DFT results

At the r²SCAN+rVV10 and r²SCAN level, TeSe2 (P1) shows a frequency of the strongest IR mode of 99 cm-1, a band strength A of the most intense IR absorption of 68.8 km/mol, a combined IR intensity of all vibrational modes of 300 km/mol and a wavenumber of the highest-lying longitudinal polar phonon of 222 cm-1.

At the r2SCAN level, CaTiSiO5 (C2/c) shows a frequency of the strongest IR mode of 83 cm-1, a band strength A of the most intense IR absorption of 2003 km/mol, a combined IR intensity of all vibrational modes of 11572 km/mol and a wavenumber of the highest-lying longitudinal polar phonon of 1009 cm-1.

At the r²SCAN and PBEsol+U level, UFe4P12 (Im-3) shows a frequency of the strongest IR mode of 397 cm-1, a band strength A of the most intense IR absorption of 9352 km/mol, a combined IR intensity of all vibrational modes of 16843 km/mol and a wavenumber of the highest-lying longitudinal polar phonon of 454 cm-1.

According to r²SCAN+rVV10 and r²SCAN, InTeSe (P21/c) has a frequency of the strongest IR mode of 177 cm-1, a band strength A of the most intense IR absorption of 115 km/mol, a combined IR intensity of all vibrational modes of 499 km/mol and a wavenumber of the highest-lying longitudinal polar phonon of 198 cm-1.

At the r2SCAN level, paraelectric K2SeO4 shows a frequency of the strongest IR mode of 865 cm-1, a band strength A of the most intense IR absorption of 434 km/mol, a combined IR intensity of all vibrational modes of 2051 km/mol and a wavenumber of the highest-lying longitudinal polar phonon of 928 cm-1.

According to r²SCAN+rVV10 and r²SCAN, CHKN2 (P212121) has a frequency of the strongest IR mode of 2162 cm-1, a band strength A of the most intense IR absorption of 553 km/mol, a combined IR intensity of all vibrational modes of 3447 km/mol and a wavenumber of the highest-lying longitudinal polar phonon of 3309 cm-1.

According to r2SCAN, cryolite-type Na3ScCl6 has a frequency of the strongest IR mode of 285 cm-1, a band strength A of the most intense IR absorption of 413 km/mol, a combined IR intensity of all vibrational modes of 2112 km/mol and a wavenumber of the highest-lying longitudinal polar phonon of 360 cm-1.

According to r²SCAN+rVV10 and PBEsol, BaGdAuSe3 (Cmcm) has a frequency of the strongest IR mode of 117 cm-1, a band strength A of the most intense IR absorption of 371 km/mol, a combined IR intensity of all vibrational modes of 1188 km/mol and a wavenumber of the highest-lying longitudinal polar phonon of 186 cm-1.

According to r2SCAN, Ca3SiO4Cl2 (P21/c) has a frequency of the strongest IR mode of 968 cm-1, a band strength A of the most intense IR absorption of 753 km/mol, a combined IR intensity of all vibrational modes of 5138 km/mol and a wavenumber of the highest-lying longitudinal polar phonon of 1012 cm-1.

According to r²SCAN+rVV10 and r²SCAN, LiSrBi (Pnma) has a frequency of the strongest IR mode of 100 cm-1, a band strength A of the most intense IR absorption of 125 km/mol, a combined IR intensity of all vibrational modes of 633 km/mol and a wavenumber of the highest-lying longitudinal polar phonon of 331 cm-1.

At the r²SCAN+rVV10 and r²SCAN level, BaAs2F8 (C2/m) shows a frequency of the strongest IR mode of 290 cm-1, a band strength A of the most intense IR absorption of 1201 km/mol, a combined IR intensity of all vibrational modes of 2904 km/mol and a wavenumber of the highest-lying longitudinal polar phonon of 682 cm-1.

According to r²SCAN+U+rVV10 and HSE06, K4MnBr6 (R-3c) has a frequency of the strongest IR mode of 144 cm-1, a band strength A of the most intense IR absorption of 267 km/mol, a combined IR intensity of all vibrational modes of 997 km/mol and a wavenumber of the highest-lying longitudinal polar phonon of 193 cm-1.

At the r²SCAN+U and HSE06 level, ZrVO4 (C2/m) shows a frequency of the strongest IR mode of 401 cm-1, a band strength A of the most intense IR absorption of 1780 km/mol, a combined IR intensity of all vibrational modes of 8713 km/mol and a wavenumber of the highest-lying longitudinal polar phonon of 1025 cm-1.

According to r²SCAN+rVV10 and r²SCAN, KRe2O4F7 (P2/c) has a frequency of the strongest IR mode of 642 cm-1, a band strength A of the most intense IR absorption of 435 km/mol, a combined IR intensity of all vibrational modes of 3348 km/mol and a wavenumber of the highest-lying longitudinal polar phonon of 1070 cm-1.

At the r2SCAN level, α-SrSiO3 shows a frequency of the strongest IR mode of 1048 cm-1, a band strength A of the most intense IR absorption of 773 km/mol, a combined IR intensity of all vibrational modes of 2973 km/mol and a wavenumber of the highest-lying longitudinal polar phonon of 1147 cm-1.

According to r²SCAN+U and HSE06, BaTm2NiO5 (Pnma) has a frequency of the strongest IR mode of 324 cm-1, a band strength A of the most intense IR absorption of 935 km/mol, a combined IR intensity of all vibrational modes of 6355 km/mol and a wavenumber of the highest-lying longitudinal polar phonon of 621 cm-1.

At the r²SCAN+rVV10 and HSE06 level, KCeSiS4 (P21) shows a frequency of the strongest IR mode of 560 cm-1, a band strength A of the most intense IR absorption of 531 km/mol, a combined IR intensity of all vibrational modes of 2395 km/mol and a wavenumber of the highest-lying longitudinal polar phonon of 593 cm-1.

At the r²SCAN+U and HSE06 level, Ag3Ni2F7 (I4/mmm) shows a frequency of the strongest IR mode of 510 cm-1, a band strength A of the most intense IR absorption of 705 km/mol, a combined IR intensity of all vibrational modes of 2390 km/mol and a wavenumber of the highest-lying longitudinal polar phonon of 557 cm-1.

At the r²SCAN and HSE06 level, Zn3MnS4 (P3m1) shows a frequency of the strongest IR mode of 274 cm-1, a band strength A of the most intense IR absorption of 736 km/mol, a combined IR intensity of all vibrational modes of 2107 km/mol and a wavenumber of the highest-lying longitudinal polar phonon of 349 cm-1.

According to r²SCAN+U and HSE06, CaFe3O(PO4)3 (P21/m) has a frequency of the strongest IR mode of 1074 cm-1, a band strength A of the most intense IR absorption of 2489 km/mol, a combined IR intensity of all vibrational modes of 18606 km/mol and a wavenumber of the highest-lying longitudinal polar phonon of 1244 cm-1.

According to r²SCAN+U and HSE06, Na2Ti3Cl8 (C2/m) has a frequency of the strongest IR mode of 256 cm-1, a band strength A of the most intense IR absorption of 389 km/mol, a combined IR intensity of all vibrational modes of 1668 km/mol and a wavenumber of the highest-lying longitudinal polar phonon of 309 cm-1.

According to r2SCAN, Cu2ZnSiTe3S (Cm) has a frequency of the strongest IR mode of 420 cm-1, a band strength A of the most intense IR absorption of 482 km/mol, a combined IR intensity of all vibrational modes of 1556 km/mol and a wavenumber of the highest-lying longitudinal polar phonon of 436 cm-1.

According to r²SCAN+U and HSE06, beta-MnO2 has a frequency of the strongest IR mode of 614 cm-1, a band strength A of the most intense IR absorption of 2014 km/mol, a combined IR intensity of all vibrational modes of 5023 km/mol and a wavenumber of the highest-lying longitudinal polar phonon of 832 cm-1.

According to r²SCAN+U and HSE06, VO2 (P-1) has a frequency of the strongest IR mode of 662 cm-1, a band strength A of the most intense IR absorption of 858 km/mol, a combined IR intensity of all vibrational modes of 3516 km/mol and a wavenumber of the highest-lying longitudinal polar phonon of 967 cm-1.

At the PBEsol+U level, Ca2CuO2F2 (I4/mmm) shows a frequency of the strongest IR mode of 602 cm-1, a band strength A of the most intense IR absorption of 1340 km/mol, a combined IR intensity of all vibrational modes of 3409 km/mol and a wavenumber of the highest-lying longitudinal polar phonon of 659 cm-1.

At the r2SCAN level, YSc(AsO4)2 (I-4m2) shows a frequency of the strongest IR mode of 775 cm-1, a band strength A of the most intense IR absorption of 2888 km/mol, a combined IR intensity of all vibrational modes of 9164 km/mol and a wavenumber of the highest-lying longitudinal polar phonon of 956 cm-1.

According to r2SCAN, In3AlN4 (Cm) has a frequency of the strongest IR mode of 503 cm-1, a band strength A of the most intense IR absorption of 1785 km/mol, a combined IR intensity of all vibrational modes of 7955 km/mol and a wavenumber of the highest-lying longitudinal polar phonon of 699 cm-1.

At the r2SCAN level, Ba4SrAu2O8 (I4/mmm) shows a frequency of the strongest IR mode of 475 cm-1, a band strength A of the most intense IR absorption of 3267 km/mol, a combined IR intensity of all vibrational modes of 7980 km/mol and a wavenumber of the highest-lying longitudinal polar phonon of 563 cm-1.

According to r2SCAN, MgHgZn2S4 (I-42m) has a frequency of the strongest IR mode of 258 cm-1, a band strength A of the most intense IR absorption of 937 km/mol, a combined IR intensity of all vibrational modes of 2562 km/mol and a wavenumber of the highest-lying longitudinal polar phonon of 400 cm-1.

At the r2SCAN level, α-YSF (P4/nmm) shows a frequency of the strongest IR mode of 226 cm-1, a band strength A of the most intense IR absorption of 697 km/mol, a combined IR intensity of all vibrational modes of 1436 km/mol and a wavenumber of the highest-lying longitudinal polar phonon of 436 cm-1.

At the r2SCAN level, Rb3NpO4(OH)2·3H2O (C2/c) shows a frequency of the strongest IR mode of 3105 cm-1, a band strength A of the most intense IR absorption of 3572 km/mol, a combined IR intensity of all vibrational modes of 18649 km/mol and a wavenumber of the highest-lying longitudinal polar phonon of 3653 cm-1.

According to r2SCAN, ErS2 (P21/c) has a frequency of the strongest IR mode of 205 cm-1, a band strength A of the most intense IR absorption of 297 km/mol, a combined IR intensity of all vibrational modes of 1203 km/mol and a wavenumber of the highest-lying longitudinal polar phonon of 314 cm-1.